r2SCAN+rVV10 gives CaGe2O5 (space group Pbam) (remark: doubtful: it includes the strain energy of another functional's geometry) a formation energy of -2.38 eV per atom.
r2SCAN meta-GGA predicts that a (110)-oriented surface of tetragonal IrRh₄Al₅ (space group P4/mmm) (t_film = 8.4 Å) has a work function of 4.96 eV.
HSE06 hybrid DFT gives NbMo2C3 (space group P-62c) a formation energy of -0.19 eV per atom.
r2SCAN+SOC gives the (100) surface of V2MoB4 (space group Immm) (7.5 Å film) a density of states within about 0.2 eV of the Fermi level of 0.463 states/eV per atom.
MS1 gives a (010)-oriented surface of monoclinic Ca₂ScBiO₆ (space group P2₁/c) (t_film = 8.6 Å) (remark: doubtful: it includes the strain energy of another functional's geometry) a surface energy of 1.25 J/m².
r2SCAN+D3(BJ) gives the point defect In_Sn in monoclinic SnZrBr₆ (space group C2/m) (1 out of 4) a lattice constant a of 6.938 Å, a lattice constant b of 11.53 Å, a lattice constant c of 6.868 Å, a mean distance from the doped site to its 6 nearest neighbours of 2.853 Å and a change in volume per atom of -0.786 %.
HSE06 hybrid DFT gives a neutral Se-on-Te antisite (site 1 of 3) in Cd3SeTe2 (space group P2) (24-atom cell) a mean outward shift of the defect site's first shell of neighbours of -0.123 Å and a largest shift of a host atom of 0.129 Å.
MACE-MPA-0 (machine-learned potential) gives the point defect Mg_Sr (6-fold site) in tetragonal Sr₃SiO₅ (space group P4/ncc) (1 out of 12) a substitution energy of 1.35 eV.
BEEF-vdW predicts that monoclinic Mn₃FeCoPd₂Ni (space group C2/m) has a magnetic moment of 2.17 μB per atom.
r2SCAN meta-GGA gives a (100)-oriented surface of orthorhombic Ba₂HgAsBi (space group Cmc2₁) (t_film = 7.2 Å) an electron affinity of 2.62 eV.
vdW-DF2 predicts that a (100)-oriented surface of tetragonal Tl₂ZnSiTe₄ (space group I4̄2m) (t_film = 8.3 Å) has an ionization energy of 5.63 eV.
r2SCAN meta-GGA gives the point defect Se_Bi (8-fold site) in monoclinic RuBi₂O₆ (space group C2/m) (1 out of 8) a substitution energy of 2.16 eV.
r2SCAN meta-GGA predicts that a (0001)-oriented film of Ti₄Al₃ (~11 Å thick, outermost Al replaced by Si) (remark: doubtful) has a calculated band gap of 0.00 eV.
DFT (PBEsol) gives a (100)-oriented surface of tetragonal MnRh₅Cu₂ (space group I4/mmm) (t_film = 9.4 Å) a work function of 4.98 eV.
DFT (PBEsol) predicts that a neutral I interstitial in Cs2ThBr5I (space group I4mm) (36-atom cell) has a net spin moment of the cell of 1 μB and a largest spin moment on one atom of 0.478 μB.
HISS predicts that tetragonal LaAgOSe (space group P4/nmm) has a calculated smallest direct gap of 2.588 eV and a hole mass (harmonic mean over directions) of 0.547 m_e.
r2SCAN+D3(BJ)-ATM gives the point defect Sb_P in tetragonal Ag₅PO₄Se (space group P4/nmm) (1 out of 4) a substitution energy of 5.14 eV.
TM predicts that the neutral point defect Ca_In in tetragonal CaNi₂In₂ (space group I4/mmm) (25-atom cell, chemical potentials of the pure elements) (remark: doubtful: it includes the strain energy of another functional's geometry) has a formation energy of 0.72 eV.
DFT-LDA predicts that the neutral point defect Cᵢ in tetragonal Mg₂NiIn₈ (space group P4/mmm) (supercell of 33 atoms) has a density of states within about 0.4 eV of the Fermi level of 0.419 states/eV per atom.
r2SCAN meta-GGA gives a (110)-oriented surface of tetragonal CrMnAl₂ (space group P4mm) (t_film = 4.1 Å) (remark: doubtful) a mean distance to the nearest neighbour of 2.499 Å, a distance between the film's outermost nuclei of 2.961 Å and a shortest distance between two atoms of 2.450 Å.
r2SCAN+SOC gives the neutral point defect V_Mg in orthorhombic MgRh₂Si (space group Cmcm) (24-atom cell, chemical potentials of the pure elements) a formation energy of 2.73 eV.
HSE06+D3(BJ) gives a 2D form of rhombohedral NbSn₂S₆ (space group R3̄) (1L nanosheet) a calculated band gap of 0.00 eV.
As measured, Mg2SiO4 (forsterite, Pnma) has a band gap of 8.7 eV (300 K, normal-incidence specular reflectance). CAM-B3LYP gives ringwoodite (Mg₂SiO₄) a calculated widest gap near the Fermi level of 10.43 eV and a calculated gap between filled and empty levels of 10.43 eV.
SevenNet-0 (machine-learned potential) predicts that BaNiCu2 (space group R3m) has a formation energy of -0.04 eV per atom.
BLYP gives a (110)-oriented surface of orthorhombic PbClBr (space group Pnma) (t_film = 5.9 Å) an electron affinity of 3.08 eV.
DFT (PBEsol) predicts that a (112̄0)-oriented surface of hexagonal SrIn₅ (space group P6/mmm) (t_film = 10.3 Å) has a calculated band gap of 0.00 eV.
DFT (PBEsol) gives the (11-20) surface of Rh3Co4 (space group R3m) (6.5 Å film) a mean distance to the nearest neighbour of 2.413 Å, a distance between the film's outermost nuclei of 5.144 Å and a shortest distance between two atoms of 2.301 Å.
HSE06 hybrid DFT predicts that a neutral As vacancy in Sr2In2Bi2As (space group C2/m) (28-atom cell) has a density of states within about 0.4 eV of the Fermi level of 0.326 states/eV per atom.
r2SCAN+D3(BJ) predicts that the point defect Bi_Si in orthorhombic SiCl₂ (space group Pnma) (1 out of 8) (remark: doubtful) has a net spin moment of the cell of 0.324 μB and a largest spin moment on one atom of 0.027 μB.
PET-OMat-S (machine-learned potential) predicts that a neutral P-on-Ga antisite (site 3 of 5) in Ga5AlPSb5 (space group P1) (24-atom cell, from the pure elements) has a formation energy of 1.72 eV.
SOGGA gives the (010) surface of MgPtPd4 (space group Cmmm) (5.8 Å film) a density of states within about 0.2 eV of the Fermi level of 1.252 states/eV per atom.
DFT (PBEsol) gives the neutral point defect V_Pd (site 2 of 5) in tetragonal Pd₁₂AuSn₃ (space group P4/mmm) (supercell of 32 atoms) a density of states within about 0.4 eV of the Fermi level of 0.727 states/eV per atom.